DFT results

monoclinic ordered Sn0.2Si0.4Ge0.4 (space group Cm), under an applied pressure of 1 GPa
functional: DFT-HSE06
remark: without LO-TO splitting
top zone-centre optical mode: 415 1/cm